DFT results

We ran r²SCAN on Mn3Al5 [I4/mmm] and found that its hyperbolic window width ΔE is 0.00 eV, its C* is 3, its CIELAB lightness is 80.1, its color coordinate a* is -1, its yellowness (b*) is 3 and its smallest principal plasma frequency ħω_p is 3.47 eV.

We ran r²SCAN on Fe1 Mn3 [Immm] and found that its hyperbolic window width ΔE is 0.00 eV, its C* is 6, its CIELAB lightness is 83, its color coordinate a* is -2, its yellowness (b*) is 6 and its smallest principal plasma frequency ħω_p is 2.54 eV.